## Sn2Pb3S3Se2 (R-3m)
DFT-r2SCAN results
remark: doubtful: the gap is so narrow that the bands may be inverted
hole conductivity effective mass (directional harmonic mean): 0.084 m_0

## In4GaP4As (I-4m2)
mTASK results
hole conductivity effective mass (directional harmonic mean): 0.207 m_0

## Cs3TeO4F (P-43m)
rMS-RPBEl results
remark: doubtful
hole conductivity effective mass (directional harmonic mean): 3.921 m_0

## Cs2TaSBr5 (I4mm)
rev-vdW-DF2 results
remark: doubtful
hole conductivity effective mass (directional harmonic mean): 1.367 m_0

## In3PAs2 (Imm2)
MVS results
hole conductivity effective mass (directional harmonic mean): 0.201 m_0

## Cs4TlI3Cl2 (P1)
r²SCAN+SOC results
remark: doubtful
hole conductivity effective mass (directional harmonic mean): 2.766 m_0

## BeSiBiSb (Cc)
HISS+SOC results
hole conductivity effective mass (directional harmonic mean): 0.164 m_0
energy relative to the composition-weighted average of BeSiSb2 and BeSiBi2 in their I-42d forms: 1.468 meV atom⁻¹

## ordered Cs0.25Li0.75Br (Pm-3m)
DFT-PBEsol results
remark: doubtful
hole conductivity effective mass (directional harmonic mean): 0.730 m_0

## Na3LiCu4S4 (C2/m)
DFT-PBEsol results
hole conductivity effective mass (directional harmonic mean): 0.206 m_0
Hill shear modulus: 25.50 GPa
E_VRH: 66.00 GPa
maximum phonon frequency at Γ (simulation cell): 351.5 cm^-1
energy relative to the composition-weighted average of NaCuS and LiCuS in their P63/mmc forms: 9.055 meV atom⁻¹
VRH Poisson's ratio: 0.294

## Ca4Mg2Sb3As (Cm)
LAK results
hole conductivity effective mass (directional harmonic mean): 0.414 m_0

## Ga2Al3N5 (Imm2)
PBEsol+D3 results
hole conductivity effective mass (directional harmonic mean): 0.879 m_0

## Ca5Bi2O2 (P4/mmm)
MS1 results
hole conductivity effective mass (directional harmonic mean): 0.206 m_0

## BaCa2Bi2 (P-3m1)
EV93 results
hole conductivity effective mass (directional harmonic mean): 0.410 m_0

## ordered KSe0.5S0.5 (P63mc)
r²SCAN+D3(BJ) results
hole conductivity effective mass (directional harmonic mean): 1.017 m_0
maximum phonon frequency at Γ (simulation cell): 361.1 cm^-1
energy relative to the composition-weighted average of KS and KSe in their P63/mmc forms: 8.728 meV atom⁻¹

## PbCd3S2Te2 (P3m1)
DFT-PBEsol results
hole conductivity effective mass (directional harmonic mean): 0.287 m_0

## Mg2GeO4 (Imma)
DFT-PBEsol results
remark: doubtful
hole conductivity effective mass (directional harmonic mean): 2.395 m_0

## MgCd4S2Te3 (R3m)
DFT-r2SCAN results
hole conductivity effective mass (directional harmonic mean): 0.297 m_0

## CsRbThSnS4 (P2/m)
DFT-r2SCAN results
hole conductivity effective mass (directional harmonic mean): 0.593 m_0

## K4IBrCl2F4 (Amm2)
DFT-r2SCAN results
hole conductivity effective mass (directional harmonic mean): 1.646 m_0
maximum phonon frequency at Γ (simulation cell): 358.3 cm^-1
energy relative to the composition-weighted average of K2BrClF2 and K2IClF2 in their I4mm forms: -2.055 meV atom⁻¹

## SrCaMgTe3 (C2/c)
DFT-r2SCAN results
hole conductivity effective mass (directional harmonic mean): 0.392 m_0

## La2Ti2O7 (C2/m)
DFT-PBEsol results
remark: doubtful
hole conductivity effective mass (directional harmonic mean): 1.543 m_0

## KNaS (P63/mmc)
DFT-r2SCAN results
hole conductivity effective mass (directional harmonic mean): 0.832 m_0

## BiGaO2S (P4mm)
DFT-PBEsol results
hole conductivity effective mass (directional harmonic mean): 0.690 m_0
Hill shear modulus: 44.33 GPa
E_VRH: 116.8 GPa
second-order elastic constant C11: 180.9 GPa
second-order elastic constant C12: 121.0 GPa

## Ca4Nb2O9 (P63/m)
DFT-r2SCAN results
hole conductivity effective mass (directional harmonic mean): 2.419 m_0

## CsLi2P (R-3m)
DFT-r2SCAN results
hole conductivity effective mass (directional harmonic mean): 0.511 m_0

## HfTiSi2S8 (I-4m2)
GLLB-SC results
hole conductivity effective mass (directional harmonic mean): 1.040 m_0

## AgAl2AsSe2 (I-4m2)
r²SCAN+SOC results
hole conductivity effective mass (directional harmonic mean): 0.376 m_0

## CsAcTe2 (P63/mmc)
DFT-r2SCAN results
hole conductivity effective mass (directional harmonic mean): 0.742 m_0

## NaRbK2OI2 (I4mm)
DFT (LDA) results
remark: doubtful
hole conductivity effective mass (directional harmonic mean): 1.367 m_0

## Mg3Sb2O8 (R-3m)
BLYP results
remark: doubtful
hole conductivity effective mass (directional harmonic mean): 0.938 m_0

## Na2MnSnI6 (R3)
HISS results
hole conductivity effective mass (directional harmonic mean): 0.712 m_0
Hill shear modulus: 7.70 GPa
E_VRH: 20.43 GPa
second-order elastic constant C11: 28.96 GPa
second-order elastic constant C12: 13.69 GPa
second-order elastic constant C13: 15.35 GPa

## AlGaSe3 (Cc)
rMS-RPBEl results
hole conductivity effective mass (directional harmonic mean): 0.619 m_0
energy relative to the composition-weighted average of Ga2Se3 and Al2Se3 in their I41md forms: 1.587 meV atom⁻¹